Calculated properties

HSE06 gives GdGe39PSe32S7 [P1, no. 1] a calculated band gap of 1.68 eV.
HSE06 predicts that InNa$_{2}$PdPt [No. 10] has a calculated band gap of 0.00 eV.
HSE06 predicts that Zn2SiO4 [Pbca] has a calculated band gap of 4.61 eV. When Zn2SiO4 (willemite, R-3) is measured, the band gap is 5.4 eV.
r²SCAN predicts that Sc2Zr3N4 [R-3m] has a calculated band gap of 0.00 eV.
HSE06 gives BrMg$_{2}$P$_{7}$ [No. 162] a calculated band gap of 3.13 eV.
HSE06 gives AsCdInTe [No. 31] a calculated band gap of 0.75 eV.
HSE06 predicts that LiCd3InS5 [Pm] has a calculated band gap of 1.96 eV.
HSE06 gives chalcopyrite CuInSe2 [I-42d] a calculated band gap of 0.76 eV. In the lab, CuInSe2 (I-42d) shows a band gap of 1.01 eV (tetragonal, direct).